fluorine as an impurity at the asymmetrical 52.2° (3 4̄ 0)//(2 1̄1 10) boundary (Σ = 75) in b.c.c. tungsten (lowest configuration found in the search, areal density 2.66 solute atoms/nm²) was studied in PBEsol + Landauer transport (remark: the same calculation in r2SCAN missed its lab check on pure metals' clean boundaries; the solute changed the boundary's structure), where its segregation-induced change in GB specific resistance equals 0.090 fΩ m², its RA product equals 1.56 fΩ m², its average reflection probability R for electrons incident from the (3 4̄ 0) grain equals 58.0 %, its average reflection probability R for electrons incident from the (2 1̄1 10) grain equals 58.5 % and its Landauer G/A equals 0.3728 ×10¹⁵ S/m². P at the Σ5 (001) twist grain boundary in fcc Ir (substituting for Ir, 1.35 solute atoms per nm²) was studied in r2SCAN + Landauer transport (remark: this method missed its lab check on pure metals' clean boundaries; may not be converged), where its segregation-induced change in GB specific resistance equals 0.076 fΩ m², its RA product equals 0.680 fΩ m², its average reflection probability R equals 58.0 % and its Landauer G/A equals 0.8522 ×10¹⁵ S/m². Ti at the Σ13(510)[001] symmetric tilt GB in bcc Mo (on Mo sites, solute coverage 1.32 atoms/nm²) was studied in r2SCAN + Landauer transport (remark: this method missed its lab check on pure metals' clean boundaries; may not be converged), where its segregation-induced change in GB specific resistance equals 0.057 fΩ m², its RA product equals 0.645 fΩ m², its average reflection probability R equals 44.3 % and its Landauer G/A equals 0.6872 ×10¹⁵ S/m². substitutional Al on Si sites at the Σ11 (113)[11̄0] STGB in fluorite CoSi₂ (with 1.07 solute atoms per square nanometre) was studied in r2SCAN + Landauer transport (remark: this method missed its lab check on pure metals' clean boundaries; may not be converged), where its segregation-induced change in GB specific resistance equals -0.26 fΩ m², its RA product equals 1.73 fΩ m², its average reflection probability R equals 58.1 % and its Landauer G/A equals 0.3362 ×10¹⁵ S/m². (110)-twinned MnP-type NiSi with Ni replaced by W at the twin boundary (with 1.47 solute atoms per square nanometre) was studied in LAK + Landauer transport (remark: the same calculation in r2SCAN missed its lab check on pure metals' clean boundaries; may not be converged), where its segregation-induced change in GB specific resistance equals 0.4 fΩ m², its RA product equals 1.59 fΩ m², its average reflection probability R equals 48.8 % and its Landauer G/A equals 0.3070 ×10¹⁵ S/m². P substituting for Al at the Σ9 (221)[1-10] symmetric tilt grain boundary in CsCl-type NiAl (4.06 solute atoms per nm²) was studied in r2SCAN + Landauer transport (remark: this method missed its lab check on pure metals' clean boundaries; a lower structure may exist; the solute changed the boundary's structure; may not be converged), where its segregation-induced change in GB specific resistance equals 0.060 fΩ m², its RA product equals 1.17 fΩ m², its average reflection probability R equals 55.4 % and its Landauer G/A equals 0.4731 ×10¹⁵ S/m². Within r2SCAN + Landauer transport, P_Ru at the Σ5(310)[001] STGB in RuAl (CsCl structure) (with 1.18 solute atoms per square nanometre) (remark: this method missed its lab check on pure metals' clean boundaries; may not be converged) is found to have a segregation-induced change in GB specific resistance of -0.030 fΩ m², a RA product of 2.37 fΩ m², an average reflection probability R of 75.6 % and a Landauer G/A of 0.3193 ×10¹⁵ S/m². Ru at the Σ5 (310)[001] symmetric tilt grain boundary in fcc Rh (substituting for Rh, 1.09 solute atoms per nm²) was studied in LAK + Landauer transport (remark: the same calculation in r2SCAN missed its lab check on pure metals' clean boundaries; may not be converged), where its segregation-induced change in GB specific resistance equals 0.012 fΩ m², its RA product equals 0.515 fΩ m², its average reflection probability R equals 55.0 % and its Landauer G/A equals 1.070 ×10¹⁵ S/m². C at the (11-21)[1-100] symmetric tilt grain boundary in hcp Ru (interstitial, 1.19 solute atoms per nm²) was studied in PBEsol + Landauer transport (remark: the same calculation in r2SCAN missed its lab check on pure metals' clean boundaries), where its segregation-induced change in GB specific resistance equals 0.075 fΩ m², its RA product equals 0.473 fΩ m², its average reflection probability R equals 42.4 % and its Landauer G/A equals 0.8980 ×10¹⁵ S/m². Within PBEsol + Landauer transport, Cl at the Σ7 (111) twist grain boundary in fcc Cu (on Cu sites, solute coverage 2.58 atoms/nm²) (remark: the same calculation in r2SCAN missed its lab check on pure metals' clean boundaries; the solute changed the boundary's structure; may not be converged) is found to have a segregation-induced change in GB specific resistance of 0.312 fΩ m², a RA product of 0.417 fΩ m², an average reflection probability R of 31.7 % and a Landauer G/A of 0.7596 ×10¹⁵ S/m². Within LAK + Landauer transport, Cl substituting for Al at the Σ11 (113)[1-10] symmetric tilt grain boundary in L12 Al3Sc (0.9 solute atoms per nm²) (remark: the same calculation in r2SCAN missed its lab check on pure metals' clean boundaries; may not be converged) is found to have a segregation-induced change in GB specific resistance of 0.070 fΩ m², a RA product of 1.85 fΩ m², an average reflection probability R of 51.3 % and a Landauer G/A of 0.2781 ×10¹⁵ S/m². the C interstitial at a (113) twin boundary in C54-phase TiSi₂ (1.4 solutes/nm², a < b < c setting) was studied in r2SCAN + Landauer transport (remark: this method missed its lab check on pure metals' clean boundaries; may not be converged), where its segregation-induced change in GB specific resistance equals 0.17 fΩ m², its RA product equals 1.84 fΩ m², its average reflection probability R equals 52.5 % and its Landauer G/A equals 0.2854 ×10¹⁵ S/m². Mo-site Si in the (112)[11̄0] symmetric tilt GB of MoSi₂ (C11b) (with 4.89 solute atoms per square nanometre) was studied in LAK + Landauer transport (remark: the same calculation in r2SCAN missed its lab check on pure metals' clean boundaries; may not be converged; sensitive to the cell, as the crystal has few channels), where its segregation-induced change in GB specific resistance equals -7.9 fΩ m², its RA product equals 8.43 fΩ m², its average reflection probability R equals 49.5 % and its Landauer G/A equals 0.05873 ×10¹⁵ S/m².